formula  space group  case  theory  result  expt.
cubic ordered KTa0.5Nb0.5O3  Fm-3m  -  SevenNet-0+D3(BJ) (machine-learned potential)  V/N 13 Å³ per atom  -
orthorhombic YAl2N3  Cmc21  (110) slab, thickness t = 10.0 Å  PBEsol  EA 1.7 eV  -
hexagonal HfGa  P-6m2  -  r2SCAN  density of states N(E) averaged over approximately EF ± 0.2 eV 0.978 states/eV per atom; average band velocity magnitude at EF 4.193 10⁵ m/s  -
monoclinic ordered Sc0.5In0.5N  C2/m  (100) slab, thickness t = 6.9 Å  PBEsol  average nearest-neighbor distance 2.219 Å; geometric slab thickness excluding atomic radii 4.592 Å; closest atom–atom distance 2.121 Å  -
IrNiGe2  Pmn21  (100) surface, 7.3 Å film  r2SCAN  electron work function 4.8 eV  -
Si  -  -  rSCAN  polycrystalline longitudinal sound velocity 9.050 km s⁻¹; transverse sound velocity vt of the polycrystalline aggregate 5.479 km s⁻¹; Debye temperature from elastic wave velocities 663.4 K  longitudinal speed of sound = 8600 m/s, transverse speed of sound = 5.84 km/s (approximate), Debye temperature = 625 K (approximate value)
ZnCd2Hg3S3Te3  Cm  -  PBEsol  V/N 28 Å³ per atom  -
CaF2  -  (010) slab, about 7 Å thick, with hydrogen in place of the outermost fluorine  PBEsol  calculated lowest direct band-gap energy E_dir 4.638 eV  -